Simulation summary

uncovered (0001) face of titanium, O atom (in C3H7O; bonded to C, and to 3 Ti of the surface) of reacted iPrOH (split into C3H7O (on Ti) and H (on Ti)), coverage 0.84 per nm² by RPBE ΔSCF on r2SCAN+rVV10 geometries (remark: not checked against measurements; other products may be lower) -> core-level O 1s binding-energy shift (relative to O bonded to H and C in gaseous iPrOH, after adding the adsorbate-free surface's work function) -1.97 eV
gas-phase dissociation VO(OEt)3 → V(OEt)3 + O by PBE0-D3(BJ)//ωB97X-D3(BJ) (remark: not checked against measurements) -> D_0 5.91 eV
OH-terminated anatase TiO$_2$(001) (4.7 terminal OH nm⁻²), C atom (in C11H19O2Ti; bonded to 3 H and C; 2.1 Å above the adsorbate-free surface's top heavy atom; one of 2 alike) of the adsorbed product of the step O-Ti(C5Me5)(OMe)2* + H2O → O-Ti(C5Me5)(OH)(OMe)* + MeOH (earlier: Ti(C5Me5)(OMe)3 binds at O-H and loses OMe as MeOH), coverage 0.78 per nm² by HSE06 ΔSCF on r2SCAN+rVV10 geometries (remark: not checked against measurements; the real surface's full reconstruction is left out; the product may have lower forms) -> core-level C 1s binding-energy shift (relative to C bonded to 3 H and C in gaseous Ti(C5Me5)(OMe)3) 0.23 eV
α-cristobalite SiO$_2$(101) surface with 4.9 single silanol groups per nm², band of the torsion of CH3 bonded to N (mixed with the skeletal bend at Hf bonded to three N and two O; skeletal bend at N bonded to two C and Hf; one mode per cell) at the reacting site after the step O-H* + HfCp(NMe2)3 → O-Hf(NMe2)3* + CpH, 1.6 nm² cell by r2SCAN+rVV10 (remark: the product may have lower forms; less sure, as it couples to atoms that were held) -> contribution of the assigned motion to the band 31 %
thermal (non-plasma) ALD of Ni onto Ni(111) with sequential Ni(iPr-dad)2 and CH$_3$CH$_2$OH exposures, Ni(iPr-dad)2 first, doses: 10 Pa for 2 s then 100 Pa for 10 s, with 5 s purges, iPr-dad: 1,4-diisopropyl-1,4-diazabutadiene by a mean-field microkinetic model on optB88-vdW//rev-vdW-DF2 (worse than guessing on published processes) (remark: this model missed its lab check; the model has no sink for the precursor's carbon, so any that stays limits growth; no growth of Ni, with solid C favoured; that may be false, as this functional puts deposition too far uphill; not yet steady) -> net Ni atom uptake per ALD cycle at 300 °C 0.00 atoms/nm²
O diffusion along the Σ = 5 symmetrical [001] tilt boundary on the (310) plane in body-centred cubic W by PBEsol (remark: the same calculation in r2SCAN missed its lab check) -> interstitial O migration energy along [001] 0.90 eV, interstitial O migration energy along [1$\bar{3}$0] 1.45 eV
self-standing CeO$_2$(100) film of 6 cationic layers derived from the bulk Fm-3m fluorite structure, with 1 HCl taken up on each face per 29 Å² cell by r2SCAN on r2SCAN+rVV10 geometries (remark: not checked against measurements; sensitive to the arrangement of H) -> abs(E$_{vac}$(top face) − E$_{vac}$(bottom face)) 0.00 eV
nickel disilicide (Fm$\bar{3}$m), Pd$_{\mathrm{Si}}$ center, rich limits set by the pure elements or spontaneous vacancies, ignoring other compounds by r²SCAN (remark: not checked against measurements; may not be converged with the cell's size) -> Pd impurity formation energy in the Ni-rich limit, referenced to bulk Pd -1.37 eV, Pd impurity formation energy in the Si-rich limit, referenced to bulk Pd -1.20 eV
diffusion of the pair of substitutional Mn and a vacancy on Ru sites along the Σ5 (310)[001] symmetric tilt grain boundary in CsCl-type RuAl by r²SCAN (remark: not checked against measurements) -> migration barrier E$_m$, [001] direction 1.56 eV
hafnium monocarbide (Fm$\bar{3}$m), vacancy-mediated magnesium diffusion, on Hf's site, paired with a vacancy of Hf by PBEsol on r2SCAN geometries (remark: the same calculation in r2SCAN missed its lab check; a lower path may be missing) -> Q at fixed vacancy concentration 3.46 eV
a-Ga-Zn-O (cation ratio Ga:Zn = 1:5), H atom (of a hydroxyl; nearest O at 1.017 and 1.50 Å; its O has Zn at 2.02 Å (which has 4 O), Zn at 2.06 Å (4 O), Zn at 2.07 Å (2 O)) at interstitial H (charge -1; as a hydroxyl; nearest metals Zn at 2.5 Å, Zn at 2.5 Å, Zn at 2.6 Å, Zn at 2.6 Å and Zn at 2.9 Å) by r²SCAN (remark: such values missed their lab check, which had only other elements; a learned potential made the glass; it may ionize in a larger cell; metals trap two of the electrons, and in HSE06 such forms are almost never as stable as charge +1; includes a lasting rearrangement of the glass) -> C_Q(²H) 0.156 MHz, η (EFG) 0.04
amorphous In-Ga-Zn-O (In:Ga:Zn = 2:1:3), O atom (bonded to 1 In, 1 Ga and 1 Zn; to 2 In and 2 Zn without the defect; 2.69 Å from the defect) at an O vacancy (charge +2; the missing O was bonded to 1 Ga and 2 Zn; nearest metals Zn at 2.0 Å, Ga at 2.4 Å, Zn at 2.7 Å, Zn at 2.8 Å and Ga at 3.3 Å) by r²SCAN (remark: not checked against measurements; a learned potential made the glass; includes a lasting rearrangement of the glass; without the cell's charged background, about 0.2 eV higher per unit of positive charge; with the core hole its sign may differ) -> initial-state O 1s core-level shift (CLS) from the mean O binding energy in the defect-free film 0.24 eV, initial-state ΔBE(O 1s) vs. the same atom without the defect -0.13 eV
amorphous SiO2 on amorphous InGaZnO4, O vacancy with added N (charge -1; at the interface; nearest its centre are N at 0.0 Å, Si at 1.7 Å and Ga at 1.9 Å) in a stack by PBEsol on HSE06 geometries (remark: atoms' shifts narrowly missed their lab check; one small model of the interface; includes a wider rearrangement of the stack) -> initial-state contribution to the defect-induced Si 2p binding-energy shift of an atom 3.6 Å from the defect's center -0.26 eV, initial-state O 1s core-level shift (CLS) in binding energy due to the defect for a single atom at 3.6 Å from its centre (lower in value of 2 inequivalent sites there) -0.45 eV, initial-state ΔBE(O 1s) due to the defect (single atom, higher ΔBE of 2 site types 3.6 Å from defect center) 0.12 eV
W segregated at the Σ7 (321)[$\bar{1}$11] symmetric tilt grain boundary in fcc Rh, one solute atom per 0.81 nm² by PBEsol (remark: only its sign in r2SCAN was checked against measurements) -> Rice-Wang ΔW$_{sep}$ per solute, most favorable free-surface site on either side of the fracture (< 0 embrittling) -0.28 eV
ZnInGaO4 (R3m), P on O's site, ordered model, (3 Ga + 1 Zn)-coordinated O site, charge -1, no free-carrier scattering, 1e20 defects/cm³ by HSE06 (partly with r2SCAN force constants) + T-matrix and Boltzmann transport (remark: the same calculation in r2SCAN missed its lab check on dopants that give free carriers; the defect's scattering is probably a little low; the real, disordered material conducts heat much less well) -> ⟨τ$_{ph}$-def⁻¹⟩ at 0.5 THz (IFC perturbation only) 0.17 ns⁻¹, ⟨τ$_{ph}$-def⁻¹⟩ at 1 THz (IFC perturbation only) 4.3 ns⁻¹
clean Al(111) single-crystal surface, ordered monolayer of the phosphonic acid C4H11O3P (R-PO(OH)2 → RPO3* + H2, R = butyl), 3.63 molecules per nm², 1 per cell by r2SCAN+rVV10 on rev-vdW-DF2 geometries (remark: not checked against measurements; a thicker slab binds a little more weakly) -> monolayer formation energy per molecule from the uncoated substrate and the vapor (negative values favorable) -3.58 eV
magnesium zinc selenide MgZn$_3$Se$_4$ (P$\bar{4}$3m), La$_{\mathrm{Zn}}$ center, an ordered alloy by r2SCAN with HSE06 band edges + a hydrogenic model with r2SCAN's band mass (remark: less sure for a partly filled d or f shell; the host's gap may be too narrow; this method missed its lab check) -> trap level E$_t$ − E$_v$ (+/0) 2.61 eV, trap depth E$_c$ − E$_t$ (+/0) 0.03 eV
hafnium zirconate (Pc), V$_{\mathrm{O}}$-Y$_{\mathrm{Hf}}$ complex, polar orthorhombic phase, Hf and Zr in alternate (001) planes, charge 0, spin 1/2, on the O site with 2 Hf and 1 Zr at a mean 2.11 Å, about C1 symmetry, nucleus: Y with 7 O at 2.21 to 3.02 Å, part of the defect, 3.8 Å from the atom with the most spin by HSE06 (remark: the isotropic part lacks core polarization) -> yttrium-89 principal hyperfine coupling closest to zero -61.3 MHz, intermediate-magnitude principal value of the ⁸⁹Y hyperfine tensor -61.8 MHz, ⁸⁹Y hyperfine A-tensor eigenvalue of largest magnitude -79.2 MHz
a-Ga-Zn-O (cation ratio Ga:Zn = 2:1), O atom (bonded to 2 Ga and 2 Zn at 1.99 to 2.13 Å), defect-free, quenched sample 4 by r²SCAN (remark: such values missed their lab check; a learned potential made the glass) -> ¹⁷O quadrupolar coupling constant C_Q 2.29 MHz, η (EFG) 0.76
cyclo[C(CH$_2$CH$_3$)CH$_2$CH$_2$CH$_2$CH]* ⟶ cyclo[C(CH$_2$CH$_3$)CH$_2$CH$_2$CHCH]* + H* on NiAl(100) with Al termination by rev-vdW-DF2 (remark: this method missed its lab check) -> intrinsic activation energy of the surface step, from the adsorbed reactant 0.86 eV, E$_{TS}$ relative to the gas-phase reactant -0.85 eV
amorphous-phase In$_2$O$_3$, O atom (bonded to 4 In; 3.28 Å from the defect) at an O vacancy (charge +2; the missing O was bonded to 3 In; nearest metals In at 2.3 Å, In at 2.3 Å, In at 2.6 Å, In at 3.0 Å and In at 3.5 Å) by LAK on r2SCAN geometries (remark: such values missed their lab check; a learned potential made the glass; includes a lasting rearrangement of the glass) -> ¹⁷O quadrupolar coupling constant C_Q 1.94 MHz
SiH$_2$Cl$_2$ on the hydroxylated MgO(111) surface (bridging OH, 13.1 per nm²), coverage 1.09 per nm², reacted: split into SiH2 (on O) and 2 × Cl (unbound), 2 Si-Cl bonds opened by HSE06-D3//r2SCAN+rVV10 (remark: not checked against measurements; other products may be lower) -> reactive chemisorption energy, gas-phase reference (negative = exothermic) -1.28 eV
bilayer of boron phosphide on WSSe (Se-W-S from the bottom) midway between AbA Bc and AbA Ca stacking, sites lettered from the bottom, anions in capitals, strained to a common lattice by r2SCAN+rVV10 (remark: not checked against measurements) -> energy vs. the AbA Bc stacking 24.12 meV per unit cell, van der Waals gap (distance between facing atomic planes) 3.541 angstrom, ΔV (top vacuum − bottom vacuum) -596.9 mV
amorphous In-Ga-Zn-O (In:Ga:Zn = 1:3:2), Ga atom (bonded to 4 O; 3.98 Å from the defect) at an O vacancy (charge 0; the missing O was bonded to 3 Ga; nearest metals Ga at 1.6 Å, Ga at 2.5 Å, Zn at 2.6 Å, Ga at 2.6 Å and Ga at 3.3 Å) by r²SCAN (remark: not checked against measurements; a learned potential made the glass; with the core hole its sign may differ) -> initial-state Ga 1s core-level shift (CLS) from the mean Ga binding energy in the defect-free film -0.12 eV, initial-state ΔBE(Ga 1s) vs. the same atom without the defect -0.17 eV